{"formula": "(10-14) twin boundary in corundum Al2O3", "xc": "r²SCAN", "largest interstitial site radius, taken to the nearest atomic centre rather than the atom's surface [Å]": 1.94}
{"formula": "gaseous GaCl3(thf)", "case": "name: trichloro(tetrahydrofuran)gallium", "xc": "binary-encounter-Bethe (BEB) theory on Hartree-Fock orbitals with an ωB97M-V threshold", "remark": "not checked against measurements", "12 eV total electron ionisation (EI) cross-section [Å²]": 0.132, "15 eV total electron ionisation (EI) cross-section [Å²]": 2.15, "20 eV total electron ionisation (EI) cross-section [Å²]": 6.92, "30 eV total electron ionisation (EI) cross-section [Å²]": 14.0, "50 eV total electron ionisation (EI) cross-section [Å²]": 20.3, "70 eV total electron ionisation (EI) cross-section [Å²]": 21.9}
{"formula": "isolated system of one neutral chlorine atom and one neutral titanium atom", "case": "lowest electronic state found, relative to the separated-atom limit", "xc": "scalar-relativistic PBE0", "remark": "not checked against measurements", "energy relative to the separated atoms at R = 1.8 Å [eV]": -2.241, "energy relative to the separated atoms at R = 2 Å [eV]": -4.067}
{"formula": "amorphous InGaZnO4 of low density (4.75 g/cm³)", "case": "O atom (bonded to 1 In, 1 Ga and 2 Zn; 2.89 Å from the defect) at interstitial H (charge -1; as a hydroxyl; nearest metals Ga at 2.5 Å, Zn at 2.5 Å, Ga at 2.9 Å, Zn at 2.9 Å and Zn at 3.2 Å)", "xc": "r²SCAN", "remark": "not checked against measurements; a learned potential made the glass; metals trap two of the electrons, and in HSE06 such forms are almost never as stable as charge +1; includes a lasting rearrangement of the glass; without the cell's charged background, about 0.2 eV higher per unit of positive charge; with the core hole its sign may differ", "initial-state O 1s core-level shift (CLS) from the mean O binding energy in the defect-free film [eV]": -0.71, "O 1s binding energy shift in the initial-state approximation, relative to the same atom without the defect [eV]": -0.23}